## GaF3(01-12)/InBO3(10-11) heterojunction
r2SCAN+rVV10 with HSE06 band edges results
valence offset (film less substrate): -3.28 eV
conduction offset (film less substrate): -0.275 eV

## R-3c NaNO3(10-14) on P2/c InNbO4(110)
r2SCAN+rVV10 with HSE06 band edges results
valence offset (film less substrate): -1.61 eV
conduction offset (film less substrate): -1.34 eV

## CaCN2(01-12)/MgF2(110) heterojunction
r2SCAN+rVV10 with HSE06 band edges results
valence offset (film less substrate): 5.17 eV
conduction offset (film less substrate): 0.391 eV

## Na3Sb(0001)/rhombohedral Al2O3(0001) heterojunction, lattice match 3
r2SCAN+rVV10 with HSE06 band edges results
valence offset (film less substrate): 3.58 eV
conduction offset (film less substrate): -3.73 eV

## BaO2(110)/CuInSe2(101) heterojunction
r2SCAN+rVV10 with HSE06 band edges results
valence offset (film less substrate): -0.558 eV
conduction offset (film less substrate): 2.56 eV

## SrMoO4(101)/rhombohedral Al2O3(01-12) heterojunction
r2SCAN+rVV10 with HSE06 band edges results
valence offset (film less substrate): -0.644 eV
conduction offset (film less substrate): -3.66 eV

## MgAl2O4(111)/MoSe2(0001) heterojunction
r2SCAN+rVV10 with HSE06 band edges results
valence offset (film less substrate): -0.488 eV
conduction offset (film less substrate): 5.38 eV

## TiO2(100) (P42/mnm)/AgInTe2(001) heterojunction
r2SCAN+rVV10 with HSE06 band edges results
valence offset (film less substrate): -2.61 eV
conduction offset (film less substrate): -0.0353 eV

## K3As(10-10)/WSe2(0001) heterojunction, lattice match 2
r2SCAN+rVV10 with HSE06 band edges results
valence offset (film less substrate): 0.862 eV
conduction offset (film less substrate): 0.175 eV

## GaO2H(100)/SnO2(110) heterojunction
r2SCAN+rVV10 with HSE06 band edges results
valence offset (film less substrate): 0.00480 eV
conduction offset (film less substrate): 2.68 eV

## TaBO4(110)/SrSb2O6(11-20) heterojunction
r2SCAN+rVV10 with HSE06 band edges results
valence offset (film less substrate): 0.435 eV
conduction offset (film less substrate): 0.873 eV

## V2O5(001)/MoO3(100) heterojunction
r2SCAN+rVV10 with HSE06 band edges results
valence offset (film less substrate): -0.292 eV
conduction offset (film less substrate): -0.662 eV